According to MS1, hexagonal MgCa5Se6 (space group P-62m) has a formation enthalpy of -1.89 eV per atom.
According to HSE, orthorhombic Cu5Pt6Sb (space group Immm) (remark: doubtful: it includes the strain energy of another functional's geometry) has a formation enthalpy of -0.31 eV per atom.
At the AM05 level, hexagonal InCuLa (space group P-62m) (remark: doubtful: it includes the strain energy of another functional's geometry) shows a formation enthalpy of -0.35 eV per atom.
At the r²SCAN level, Ta5VMo4 (space group P4/mmm) shows a formation enthalpy of -0.15 eV per atom.
According to LDA, monoclinic ordered WS0.5Te1.5 (space group Pm) (remark: doubtful: it includes the strain energy of another functional's geometry) has a formation enthalpy of -0.27 eV per atom.
According to rMS-RPBEl, trigonal In3NiPd (space group P-3m1) (remark: doubtful: it includes the strain energy of another functional's geometry) has a formation enthalpy of -0.34 eV per atom.
According to LDA, orthorhombic PdIrGe2 (space group Pmn21) (remark: doubtful: it includes the strain energy of another functional's geometry) has a formation enthalpy of -0.45 eV per atom.
According to HSE, tetragonal Sn2Ru (space group I4/mcm) has a formation enthalpy of -0.20 eV per atom.
At the PET-MAD-S 1.6 (machine-learned potential) level, monoclinic SnGeSe3 (space group P21/c) (remark: doubtful: it includes the strain energy of another functional's geometry) shows a formation enthalpy of -0.36 eV per atom.
At the r²SCAN level, Pt4Pd3Sb (space group I4/mmm) shows a formation enthalpy of -0.16 eV per atom.
At the r²SCAN+D3(BJ)-ATM level, orthorhombic SnCuNb (space group Pnma) shows a formation enthalpy of -0.07 eV per atom.
According to HSE, monoclinic BiCsN (space group C2/m) (remark: doubtful: it includes the strain energy of another functional's geometry) has a formation enthalpy of -0.21 eV per atom.
At the vdW-DF-cx level, monoclinic SnGeSi14C4 (space group Pm) (remark: doubtful: it includes the strain energy of another functional's geometry) shows a formation enthalpy of 0.34 eV per atom.
At the PET-OMat-S (machine-learned potential) level, RbKMoCl4Br2 (space group C2) shows a formation enthalpy of -1.49 eV per atom.
According to WC, monoclinic Cd2Pb4TeSSe4 (space group C2) has a formation enthalpy of -0.52 eV per atom.
According to LDA, a 2D form of monoclinic CuAsF5 (space group C2/c) (1-layer) (remark: not the ground state; doubtful: it includes the strain energy of another functional's geometry) has a formation enthalpy of -1.83 eV per atom.